Calculated properties

Compound	Symmetry	System	Method	Remark	Result
Si–Si scission in Si(SiH3)F2-SiH3 (Si cluster model) by HO2⁻ in water without O–O scission	-	microsolvated by 3 extra waters, 1 mol/L etchant, associative route	B3LYP-D4/C-PCM	this method missed its lab check; rough, as its top isn't a saddle	free energy rise between the two structures that determine the ωB97M-V barrier (25 °C) 60.9 kJ mol⁻¹
amorphous MgSiO3	-	reaction Si-O + H2O → Si-OH + H-O of one molecule with one Si-O bond, at one 1.71 Å bond picked for a low product, with the attacked Si bonded to 4 O, and the leaving O to 2 Si and 1 Mg at angles of 112° and 112° to the bond	r²SCAN+rVV10	barely checked against measurements; a learned potential made the glass; other bonds change too; probably about 0.2 eV too low, to judge by coupled cluster on molecules; the search is unsure in glasses with a metal; includes the molecule's move from another atom, where it may react more easily	activation energy E_a from the lowest-energy pre-reaction state at the bond 2.46 eV
H-terminated diamond(111) (one H per surface C atom)	-	band of the C-H stretch of CH bonded to three C (5 modes per cell) at the reacting site before the step C-H* + MoO2Cl2 → C-MoO2Cl* + HCl, cell area 0.9 nm²	DFT (PBEsol)	not checked against measurements; rough, from few k-points	in-plane infrared intensity I_x + I_y per cell 0.0 km/mol
near-interface oxygen vacancy in a-Al2O3/a-SiO2	-	within a-SiO2, 1.7 Å beyond interface 1, first shell of 2 Si	HSE06 hybrid DFT	one site in one model	total spin magnetic moment (q = +1) 1 μ_B; minimum silicon–silicon separation across the vacancy in the +1 charge state 3.86 Å; maximum on-site spin moment from Hirshfeld partitioning, on Si, charge state +1 0.66 μ_B
gas-phase reaction Sn(NMe2)4 → Sn(NMe2)3 + NMe2	-	-	a collision-limit estimate on ωB97M-V//PBE0-D3(BJ)	not checked against measurements	log10 k_∞ (s⁻¹), upper bound, 200 °C -5.7; log10 k_∞ (s⁻¹), upper bound, 300 °C -1.1; log10 k_∞ (s⁻¹), upper bound, 400 °C 2.1
the gas-phase dissociative ionization e⁻ + InH2(OSiMe3) → InH(OSiMe3) + H⁺ + 2 e⁻	-	-	CCSD(T)//ωB97X-D3(BJ)	not checked against measurements	minimum energy thermochemically required for the reaction at 0 K 16.54 eV
the reaction MoH* + H* → Mo* + H2* on Mo(110)	-	-	harmonic transition-state theory on r²SCAN+rVV10//rev-vdW-DF2	the same calculation in rev-vdW-DF2 missed its lab check on barriers; only an estimate, as no saddle converged	log10 of the forward reaction rate per site in s⁻¹ at unit coverages and 200 °C 2.3; log10 of the forward reaction rate per site in s⁻¹ at unit coverages and 300 °C 4.4; log10 of the forward reaction rate per site in s⁻¹ at unit coverages and 400 °C 5.9; lg(k_rev/s⁻¹) at 300 °C, site-normalised, unit coverages 12.2
gas-phase dissociation BCl2(OEt)⁻ → BCl(OEt)⁻ (as loosely held pieces) + Cl	-	-	ωB97M-V//ωB97X-D3(BJ)	not checked against measurements; the ion is at best metastable; a dipole-bound anion wouldn't show in this basis	0 K dissociation energy 3.56 eV
polar orthorhombic (Pca21) Hf0.5Zr0.5O2 with Al on 6.25% of the cation sites and compensating vacancies on 1.56% of the O sites	-	clamped to the polar phase's (001) plane at +2% biaxial strain, in its own lowest orientation, one quasi-random Hf15Zr15Al2O63 cell	r2SCAN meta-GGA	not checked against measurements	calculated energy band gap (counting any defect levels) 4.01 eV
Ce-substituted anatase TiO2 (2 Ce on Ti sites per 8 formula units)	-	single SQS, zero stress, space group P-1, ideal anatase axes with a ≤ b	DFT (PBEsol)	the same calculation in PBEsol on the r2SCAN+rVV10 structure missed its lab check; the anatase cell is partly reconstructed	ion-clamped dielectric constant in the a direction 6.59; optical dielectric constant along the b axis 7.06; cc component of the high-frequency dielectric tensor ε_∞ 6.27
gas-phase electron-impact dissociative ionization RuF(OH) + e⁻ → OH⁺ + RuF + 2e⁻	-	-	ωB97M-V//ωB97X-D3(BJ)	not checked against measurements	minimum energy thermochemically required for the reaction at 0 K 16.91 eV
wet-etch step in which aqueous HF2⁻ cleaves Si(OH)3-Cl at the Si-Cl bond	-	microsolvated by 3 extra waters, 1 mol/L etchant, associative route	DLPNO-CCSD(T)/CBS//B3LYP-D4 plus ωB97M-V/SMD solvation	this method missed its lab check; the change with temperature is unreliable	per-bond log10 TST rate (rate in s⁻¹) for 1 M etchant at T = 80 °C 6.8
clean NiSi(010) surface (indexed in Pnma with b as the shortest axis)	-	surface Ni atom (bonded to H and 4 Si, and to Si of the adsorbate; 0.2 Å above the adsorbate-free surface's top heavy atom) beside intact adsorbed SiH3, adsorbed at an areal density of 0.89/nm²	r²SCAN+rVV10	the thin slab distorts; the surface is metastable, as it has a lower form; at best metastable, as a reacted form is lower	length of the Ni–H bond 1.66 Å; minimum bond distance r_min(Ni–Si) 2.26 Å; largest bonded Ni–Si distance 2.41 Å; d(Ni–Si_ads) 2.50 Å
amorphous In-Ga-Zn oxide (In:Ga:Zn = 3:1:1)	-	In atom (bonded to 6 O; 3.24 Å from the defect) at an O vacancy (charge 0; the missing O was bonded to 3 In; nearest metals In at 1.7 Å, In at 1.8 Å, In at 2.2 Å, In at 3.2 Å and Ga at 3.6 Å)	HSE06 on r²SCAN geometries	such values missed their lab check, which had only other elements; a learned potential made the glass	C_Q(¹¹⁵In) 218 MHz
In-Ga-O in the amorphous phase (In:Ga at. ratio 1:1)	-	O atom (bonded to 1 In and 2 Ga; to 2 In and 2 Ga without the defect; 2.47 Å from the defect) at an O vacancy holding two H (charge 0; as two H on metals; the missing O was bonded to 1 In and 2 Ga; nearest metals Ga at 1.8 Å, In at 2.1 Å, Ga at 2.9 Å, Ga at 3.0 Å and Ga at 3.3 Å)	HSE06 on r²SCAN geometries	such values missed their lab check; a learned potential made the glass; includes a lasting rearrangement of the glass	¹⁷O quadrupolar coupling constant C_Q 5.44 MHz
loss of H⁺ from gas-phase TaHCl4⁺ leaving neutral TaCl4	-	-	ωB97M-V//ωB97X-D3(BJ)	not checked against measurements	0 K dissociation energy 6.16 eV
anatase TiO2 with 1 Al for Ti and 1 P for Ti in 16 formula units	-	lowest arrangement found, stress-free, space group P1, the ideal anatase cell's axes a ≤ b	DFT (PBEsol)	the same calculation in r2SCAN+rVV10 missed its lab check; the cell is polar, so this may be a frozen ferroelectric's response	a-axis soft-mode frequency 267 cm-1; frequency of the soft mode polarized along b 199 cm-1; soft TO mode frequency for E ∥ c 317 cm-1; soft-mode fraction of the ionic dielectric constant along a 0.19; Δε_soft/ε_ion along b 0.12; relative weight of the soft mode in the phonon part of the permittivity (E ∥ c) 0.13
reaction AlH2(acac)* → AlH(acac)* + H* on Cu(111)	-	acac: acetylacetonate	r²SCAN+rVV10//rev-vdW-DF2	the same calculation in rev-vdW-DF2 missed its lab check; the saddle is mainly another motion than the bond's breaking; further bonds break past the saddle	E_a from the adsorbed reactant 0.16 eV; apparent activation barrier, referenced to the gas-phase reactant -1.74 eV
AlAs	F-43m, #216	substitutional Tl on the Al sublattice at an anti-phase boundary on (110), after in-plane rigid-body translation from the ideal configuration, in the 0 charge state	HSE06 on r²SCAN geometries	not checked against measurements; the reference site may not be converged	ΔE_seg (site adjacent to the fault plane, nearest position, negative = segregation favored) -0.581 eV
bond scission in SiClI* yielding SiI* + Cl* on hexagonal MoSi2(10-11) terminated by Si atoms	-	-	r²SCAN+rVV10//rev-vdW-DF2	the same calculation in rev-vdW-DF2 missed its lab check; the surface itself rearranges	E_a from the adsorbed reactant 0.36 eV
amorphous HfO2 with 6.7 OH/nm²	-	band of the Hf-O stretch of OH bonded to Hf (3 modes per cell), cell area 1.2 nm²	r²SCAN+rVV10	not checked against measurements; one small patch, and a learned potential made the glass	infrared intensity per cell for polarization perpendicular to the surface 75 km/mol
P-doped silica glass (PSG, atomic P/Si = 1/8, Si32P4O74 supercell)	-	reaction P-O + H2O → P-OH + H-O of one molecule with one P-O bond, attack on P in one PO4 unit, breaking a representative 1.54 Å bond to the O that bridges 1 P and 1 Si at 157°	PBE0-D3(BJ) on r²SCAN+rVV10 geometries	the glass is a bond-switching model; the highest of 2 saddles; the H passes by way of another atom; a higher saddle may lie on the way	calculated E_g (Γ point, TS) 7.38 eV
one additional C atom incorporated in an amorphous WSi2 matrix	-	mean value for the set of cells	r2SCAN meta-GGA	not checked against measurements; a cell of the glass isn't fully settled; a learned potential made the glass	zero-point correction to the activation energy of diffusion -0.04 eV
In-Ga-O in the amorphous phase (In:Ga at. ratio 1:5)	-	O atom (bonded to 2 In and 2 Ga; 2.99 Å from the defect) at an O vacancy holding one H (charge -1; as H on metal; the missing O was bonded to 1 In and 3 Ga; nearest metals Ga at 1.5 Å, Ga at 2.1 Å, Ga at 2.1 Å, In at 2.3 Å and In at 3.5 Å)	HSE06 on r²SCAN geometries	such values missed their lab check; a learned potential made the glass; metals trap two of the electrons, and in HSE06 such forms are almost never as stable as charge +1	¹⁷O quadrupolar coupling constant C_Q 3.98 MHz
4H-SiC	P63mc, #186	iridium-for-silicon substitution, at the h site of Si, total magnetic moment 0 μ_B for q = +1 and 1 μ_B for q = 0	HSE06 + one-dimensional multiphonon theory	from an extrapolated curve; other routes probably dominate; such values missed their lab check badly, and real capture can be far faster	electron capture cross section by direct multiphonon emission at 300 K for the defect in charge state +1 7.6e-19 cm²; electron capture cross section by direct multiphonon emission at 150 K for the defect in charge state +1 8.8e-19 cm²; electron capture cross section by direct multiphonon emission at 450 K for the defect in charge state +1 1.2e-18 cm²; direct multiphonon electron capture coefficient at 300 K for the defect in charge state +1 1.5e-11 cm³/s; thermal activation energy of σ_n near 300 K, electron capture at q = +1 0.01 eV
amorphous In-Ga-Zn oxide (In:Ga:Zn = 1:1:2)	-	metal with the most spin at an O vacancy (charge +1)	r2SCAN meta-GGA	not checked against measurements; a learned potential made the glass; this method's Ga and In couplings were 30 to 70% too small in two measured radicals; the isotropic part lacks core polarization; such forms are almost never the stable ones; some sites may ionize in a larger cell; some sites aren't minima in HSE06	isotropic ⁶⁹Ga hyperfine coupling (mean over 17 sites where that is Ga) 1327 MHz; isotropic ⁶⁹Ga hyperfine coupling (lowest of 17 sites where that is Ga) 725 MHz; isotropic ⁶⁹Ga hyperfine coupling (highest of 17 sites where that is Ga) 2021 MHz; scatter (1σ) of the isotropic ⁶⁹Ga hyperfine coupling (over 17 sites where that is Ga) 406 MHz
a regular Si-Si bond with added H near the interface of SiO2 on Si(001)	-	0.2 Å into the amorphous SiO2 from interface 2	r2SCAN meta-GGA	one site in one model; the passivant doesn't stay bonded at the defect; not checked against measurements	energy cost of moving the bound H to an interstitial site 7.1 Å into the Si when the Fermi level lies at the Si conduction band minimum (CBM) 0.59 eV
pristine C54 TiSi2(001)	-	C atom (bonded to 3 H and N; one of 4 alike) of intact adsorbed SiMe2(NMe2)2, adsorbed at an areal density of 0.64/nm²	r²SCAN on r²SCAN+rVV10 geometries	the thin slab distorts; the surface is metastable, as it has a lower form	Bader charge on C in the ground state 0.27 e; Bader atomic charge q(C) in the core-hole final state, hole charge counted -0.83 e; Bader electrons gained by the adsorbate upon core-hole creation (overestimates the charge transfer) 0.37; peak-to-peak variation of the initial-state carbon 1s shift among like atoms 0.38 eV
In-Ga-O in the amorphous phase (In:Ga at. ratio 1:2)	-	O atom (bonded to 1 In and 2 Ga; 3.16 Å from the defect) at an O vacancy holding one H (charge -1; as H on metal; the missing O was bonded to 2 In and 1 Ga; nearest metals Ga at 1.5 Å, In at 2.0 Å, In at 2.4 Å, Ga at 3.0 Å and Ga at 3.4 Å)	r2SCAN meta-GGA	such values missed their lab check; a learned potential made the glass; metals trap two of the electrons, and in HSE06 such forms are almost never as stable as charge +1	¹⁷O quadrupolar coupling constant C_Q 6.28 MHz; η_Q 0.44
SiCl2CH3* dissociation into CH3* and SiCl2* on Ir(111)	-	-	rev-vdW-DF2	this method missed its lab check	E_a from the adsorbed reactant 0.62 eV
freestanding (001)-oriented tetragonal ZrO2 (P42/nmc) thin film with a thickness of 8 cation layers	-	Miller indices refer to a 3.6 × 3.6 × 5.2 Å cell, 2 O per 26 Å² cell on each surface replaced by 2 F each	one-shot HSE06 on r²SCAN+rVV10 orbitals and geometries	not checked against measurements; the film left that phase as it relaxed, and what it became depends on the search	area-normalized excess energy ΔE/2A (average of both faces, relative to the crystal and free HF and H2O at 0 K) -1.202 J/m²; E − E_ref (ref.: bulk monoclinic P21/c with isolated HF and H2O at 0 K) -145.8 meV per cation; energy of the exchange reaction between the bare film and HF, evolving H2O, per O replaced by 2 F (negative if exothermic) -1.994 eV
F-terminated Si(100)-(2×1), one F per dimer atom	-	etch step (*Si)2(*SiF)Si• + SF6(g) → (*Si)2(*SiF)SiF + SF5(g) (the dangling bond taking F from SF6), 1.18 nm² surface cell	rev-vdW-DF2//r²SCAN+rVV10	r2SCAN+rVV10 missed its lab check on barriers; its electronic state is in doubt; semilocal DFT tends to lower or remove radicals' barriers	reverse barrier from the adsorbed products 1.76 eV